First-principles data

r²SCAN run on monoclinic Ag7Zn3 (C2/m, No. 12) finished: E_form = -0.02 eV atom⁻¹
r2SCAN+rVV10 run on orthorhombic NaTl2CaCl5 (Cmc2_1, No. 36) finished: E_form = -1.93 eV atom⁻¹
r²SCAN run on cubic ScZr3N (Pm-3m, No. 221) finished: E_form = -0.77 eV atom⁻¹
r²SCAN run on RhNb3Se6 (P6322) finished: E_form = -0.92 eV atom⁻¹
r2SCAN+U+rVV10 run on MnF3·3H2O (P21/c) finished: E_form = -1.62 eV atom⁻¹
r²SCAN run on tetragonal Y4Ru3Au (P4/mmm, No. 123) finished: E_form = -0.48 eV atom⁻¹
r²SCAN run on tetragonal Ta4CoSi (I422, No. 97) finished: E_form = -0.43 eV atom⁻¹
r²SCAN run on monoclinic Hf2RhGe (P2_1/m, No. 11) finished: E_form = -0.79 eV atom⁻¹
r2SCAN+rVV10 run on Ca3In2Br8 (C2/m) finished: E_form = -1.78 eV atom⁻¹
r²SCAN run on orthorhombic MnPdAs (Pnma, No. 62) finished: E_form = -0.43 eV atom⁻¹
r²SCAN run on Mg6AgGa2 (C2/m) finished: E_form = -0.08 eV atom⁻¹
r²SCAN run on monoclinic Ag2ZnIn2 (C2/c, No. 15) finished: E_form = 0.01 eV atom⁻¹
r²SCAN run on monoclinic Ni2Zn (C2/m, No. 12) finished: E_form = -0.13 eV atom⁻¹
r2SCAN+rVV10 run on CsRb2Ca2Cl7 (I4/mmm) finished: E_form = -2.59 eV atom⁻¹
r²SCAN run on cubic ZrNiRuAl (F-43m, No. 216) finished: E_form = -0.64 eV atom⁻¹
r²SCAN run on monoclinic Li3Pm2DyS6 (C2/m, No. 12) finished: E_form = -2.08 eV atom⁻¹
r²SCAN run on monoclinic Ni2RhSn (C2/m, No. 12) finished: E_form = -0.19 eV atom⁻¹
r2SCAN+rVV10 run on rhombohedral BaSrPtZn (R3m, No. 160) finished: E_form = -0.59 eV atom⁻¹
r²SCAN run on Ca2FeGe2 (C2/m) finished: E_form = -0.50 eV atom⁻¹
r²SCAN run on ZnAl (P4/nmm) finished: E_form = 0.02 eV atom⁻¹
r2SCAN+U run on tetragonal Mg14ZnVO16 (P4/mmm, No. 123) finished: E_form = -2.90 eV atom⁻¹
r²SCAN run on orthorhombic La3MgNi3 (Cmcm, No. 63) finished: E_form = -0.21 eV atom⁻¹
r²SCAN run on tetragonal Y2Cu4InGa3 (P-4m2, No. 115) finished: E_form = -0.44 eV atom⁻¹
r²SCAN run on tetragonal La4Ag3Si (P4/mmm, No. 123) finished: E_form = -0.35 eV atom⁻¹
r²SCAN run on monoclinic RbCrUO6(OH)·H2O (P2_1/c, No. 14) finished: E_form = -2.08 eV atom⁻¹
r2SCAN+rVV10 run on Ag2IrF8 (C2/m) finished: E_form = -1.50 eV atom⁻¹
r²SCAN run on orthorhombic Zr2Ir3Al9 (Cmcm, No. 63) finished: E_form = -0.90 eV atom⁻¹
r²SCAN run on monoclinic LaLu3S6 (P2_1/m, No. 11) finished: E_form = -2.39 eV atom⁻¹
r²SCAN run on orthorhombic La4NiAg3 (Pmm2, No. 25) finished: E_form = -0.24 eV atom⁻¹
r²SCAN run on tetragonal BaPdInSn2 (I4mm, No. 107) finished: E_form = -0.66 eV atom⁻¹
r2SCAN+rVV10 run on monoclinic Ba3ErSb3 (C2/c, No. 15) finished: E_form = -1.32 eV atom⁻¹
r2SCAN+U run on donpeacorite (MgMnSi2O6) finished: E_form = -2.94 eV atom⁻¹